First-principles data

Q: What does r2SCAN+D4 give for the (11-20) surface of CuInS2 [R3m] (7.8 Å film)?
A: The ionization potential is 4.9 eV.
In the lab, CuInS2 (I-42d) shows an ionisation energy of 5.05 eV.

Task: estimate the r2SCAN result for a neutral Ge interstitial in Si3CGe2 [Cm] (36-atom cell) (remark: doubtful: the average over energy may be far from the value at the Fermi level itself, and can even change the other way).
Answer: density of states within about 0.4 eV of the Fermi level 0.069 states/eV per atom

Q: What does PBEsol give for YScTe3 [P21/m]?
A: The energy of formation is -1.3 eV per atom.

Task: estimate the HSE06 result for the (101) facet of beryllium silver iodide (BeAg₂I₄) [No. 121] (slab thickness = 11.2 Å).
Answer: mean distance to the nearest neighbour 2.517 Å, distance between the film's outermost nuclei 9.710 Å and shortest distance between two atoms 2.368 Å

Task: estimate the HSE06 result for Br substituting for O in delafossite CuAlO2 [R-3m] (1 in 14).
Answer: theoretical widest gap near the Fermi level 1.808 eV and theoretical gap between filled and empty levels 0.000 eV

Q: What does HSE06 give for an AlB2-type VB₂(101̄1) slab [No. 191] (slab thickness = 15.6 Å)?
A: The work function is 4.6 eV.
Measurements on VB2 (P6/mmm) find a work function of 3.88 eV (probably effective work function, thermionic emission).

Task: estimate the HSE12s result for Ge₅Si₂C [No. 35] (remark: doubtful).
Answer: density of states within about 0.4 eV of the Fermi level 0.037 states/eV per atom

Q: What does HSE06 give for germanium on the antimony site (Ge_Sb) (8-fold site) in barium calcium zinc antimonide (BaCaZnSb₂) [No. 36] (1 of 12 replaced) (remark: doubtful: the run may have ended in a false, metastable or unconverged electronic or spin state)?
A: The substitution energy is 1.6 eV.

Task: estimate the HSE06 result for a neutral Al vacancy (next to 6 Al and 8 Sc) in Sc4IrAl3 [Pmmm] (32-atom cell, from the pure elements) (remark: doubtful: it includes the strain energy of another functional's geometry).
Answer: defect formation energy 1.8 eV

Q: What does PBEsol give for the (101̄0) facet of BaPdIn intermetallic [No. 189] (slab thickness = 13.4 Å)?
A: The work function is 2.2 eV.

Q: What does PET-OMat-S (machine-learned potential) give for a neutral phosphorus-on-indium antisite defect (P_In) in InGa₃P₃As [No. 6] (32-atom simulation cell, with respect to the elemental phases)?
A: The defect formation energy is 2.0 eV.

Task: estimate the r2SCAN result for the (010) facet of lanthanum cobalt carbide (LaCoC) [No. 14] (slab thickness = 9.3 Å).
Answer: density of states within about 0.2 eV of the Fermi level 0.419 states/eV per atom